formula, symmetry, case, theory, remark, A_iso(¹⁷⁷Hf) [MHz], ¹⁷⁷Hf anisotropic hyperfine parameter b (A∥ = a + 2b) [MHz]
monoclinic hafnia, -, "lanthanum on the hafnium site, charge +2, spin 3/2, about C1 symmetry, nucleus: Hf with 7 O at 2.05 to 2.18 Å, 7.86 Å from the atom with the most spin", r2SCAN on HSE06 geometries, "a lower, rearranged state exists; the isotropic part lacks core polarization", -7.95, 0.20
HZO, No. 7, "complex of aluminum on the zirconium site and fluorine on the oxygen site, polar orthorhombic phase, Hf and Zr in alternate (001) planes, charge -1, spin 1/2, on the O site with 1 Hf and 2 Zr at a mean 2.11 Å, about C1 symmetry, nucleus: Hf with 7 O at 2.05 to 2.25 Å, 3.44 Å from the atom with the most spin", DD-PBE0 on HSE06 geometries, hardly checked against measurements for such a metal; the isotropic part lacks core polarization, 31.1, -0.78